Computed values

Crystal & Space group & Case & Theory & ΔH_f [eV per atom] \\
\hline
CuLu & No. 63 & - & DFT-r2SCAN & -0.26 \\
Ho3Ni6Al2 & Im-3m & - & DFT-r2SCAN & -0.57 \\
Cl6Cu2Ti & No. 2 & - & r²SCAN+rVV10 & -1.34 \\
Ba2HoTaO6 & Fm-3m & - & DFT-HSE06 & -3.30 \\
Na2CdF4 & Fd-3m & - & r²SCAN+rVV10 & -2.70 \\
Ba9V4Sb2O24 & P-3m1 & - & DFT-r2SCAN & -2.87 \\
GdMn8O48Se8Sr7 & No. 1 & - & r²SCAN+U & -1.79 \\
Ir3La5Y & No. 8 & - & DFT-r2SCAN & -0.69 \\
ordered Pt3In0.5Al0.5 & No. 123 & - & r²SCAN+rVV10 & -0.57 \\
As2V & No. 140 & no spin & DFT-r2SCAN & -0.29 \\
FeN4V3 & No. 8 & - & DFT-r2SCAN & -0.94 \\
Sr2ZnScAsO3 & P4/nmm & - & DFT-r2SCAN & -2.62 \\
BaNi2P4 & P6222 & - & DFT-r2SCAN & -0.70 \\
O2SbTl & No. 15 & - & r²SCAN+rVV10 & -1.21 \\
InO6SbTi & No. 149 & - & DFT-r2SCAN & -2.21 \\
C2Na2Pd & No. 164 & - & DFT-r2SCAN & -0.04 \\
ordered Ba2BiIn0.5Ga0.5O6 & No. 148 & - & DFT-r2SCAN & -2.15 \\
Al2GaGeIr4Rb & No. 107 & - & r²SCAN+rVV10 & -0.50 \\
KN2Ta & No. 122 & - & DFT-r2SCAN & -1.11 \\
Hf13Mo3N16 & Cmmm & - & DFT-r2SCAN & -1.61 \\
Al8Sr3Th & No. 51 & - & DFT-r2SCAN & -0.32 \\
Al3Mn2Si & No. 5 & - & DFT-r2SCAN & -0.21 \\
AgPtRe & No. 129 & no spin & DFT-r2SCAN & -0.06 \\
Y5AlSi6O21 & P1 & - & PBE0 & -3.26 \\